Simulation summary

With r2SCAN+D3(BJ), we obtain for Na2PtI6 in #148 a unit cell dimension a of 7.562 Å, a unit cell dimension c of 19.03 Å, a theoretical density of 5.300 g cm⁻³, an average nearest-neighbor distance of 2.803 Å and a mean shortest distance from I to any other atom of 2.701 Å.
Calculations on SrO4Br2 in #68 with HSE06+D3 yield a unit cell dimension a of 6.105 Å, a cell length b of 13.64 Å, a unit cell dimension c of 6.022 Å, a theoretical density of 4.125 g cm⁻³ and an average nearest-neighbor distance of 1.844 Å.
With r2SCAN+rVV10, we obtain for PbZnSSe in #186 (under an applied pressure of 1 GPa) a unit cell dimension a of 3.884 Å, a unit cell dimension c of 15.08 Å, a theoretical density of 6.466 g cm⁻³, an average nearest-neighbor distance of 2.496 Å, a minimum first-shell distance around S of 2.348 Å and a longest S bond length in the first coordination shell of 2.348 Å.
Experiment gives MgO (Fm-3m) a density of 3.58 g/cm³ (Irtran 5). Calculations on MgO in #216 with PBEsol yield a unit cell dimension a of 4.572 Å, a theoretical density of 2.802 g cm⁻³, an average nearest-neighbor distance of 1.980 Å and a Mg–neighbour distance averaged over the 4 closest atoms of 1.980 Å.
Calculations on In3GaP2Sb2 in #5 ((100) biaxial strain, ε = +2%) with r2SCAN yield a unit cell dimension a of 13.37 Å, a cell length b of 6.255 Å, a unit cell dimension c of 6.243 Å, a theoretical density of 5.149 g cm⁻³, an average nearest-neighbor distance of 2.544 Å and a minimum first-shell distance around Ga of 2.406 Å.
Experimentally, ZnGeO3 (ilmenite type, high-pressure phase, R-3) has a = 4.957, c = 13.86 Å. Calculations on ZnGeO3 ilmenite ((0001) biaxial strain, ε = -1.2%) with r2SCAN yield a unit cell dimension a of 4.907 Å, a unit cell dimension c of 13.98 Å, a theoretical density of 6.360 g cm⁻³, an average nearest-neighbor distance of 1.884 Å, a minimum first-shell distance around Zn of 1.984 Å and a longest Zn bond length in the first coordination shell of 1.984 Å.
With HSE06+D3, we obtain for SeTe2 in #1 ((001) biaxial strain, ε = -1%) a unit cell dimension a of 4.477 Å, a cell length b of 7.028 Å, a unit cell dimension c of 7.124 Å, a theoretical density of 5.806 g cm⁻³, an average nearest-neighbor distance of 2.621 Å and a minimum first-shell distance around Se of 2.583 Å.
In experiments on unstrained MgTe (wurtzite, P63mc), the density is 3.85 g/cm³. Calculations on MgTe in #166 ((0001) biaxial strain, ε = -0.5%) with r2SCAN+D3(BJ) yield a unit cell dimension a of 4.594 Å, a unit cell dimension c of 21.38 Å, a theoretical density of 3.873 g cm⁻³, an average nearest-neighbor distance of 2.771 Å, a minimum first-shell distance around Mg of 2.771 Å and a longest Mg bond length in the first coordination shell of 2.884 Å.
Calculations on BaSb in P-62m with r2SCAN yield a unit cell dimension a of 9.322 Å, a unit cell dimension c of 6.974 Å, a theoretical density of 4.918 g cm⁻³ and an average nearest-neighbor distance of 3.231 Å.
With r2SCAN, we obtain for In5GaS8 in I-4 a unit cell dimension a of 9.114 Å, a unit cell dimension c of 7.887 Å, a theoretical density of 4.564 g cm⁻³, an average nearest-neighbor distance of 2.466 Å, a minimum first-shell distance around In of 2.483 Å and a longest In bond length in the first coordination shell of 2.944 Å.
With r2SCAN, we obtain for Cu3TaS2Te2 in #35 (under an applied pressure of 2 GPa) a unit cell dimension a of 7.892 Å, a cell length b of 8.140 Å, a unit cell dimension c of 5.596 Å, a theoretical density of 6.382 g cm⁻³, an average nearest-neighbor distance of 2.380 Å and a minimum first-shell distance around S of 2.307 Å.
With r2SCAN+D3(BJ), we obtain for Zr2PbGeS6Se2 in #8 (under an applied pressure of 4.5 GPa) a unit cell dimension a of 13.12 Å, a cell length b of 3.635 Å, a unit cell dimension c of 10.57 Å, a theoretical density of 5.352 g cm⁻³, an average nearest-neighbor distance of 2.369 Å and a minimum first-shell distance around Ge of 2.342 Å.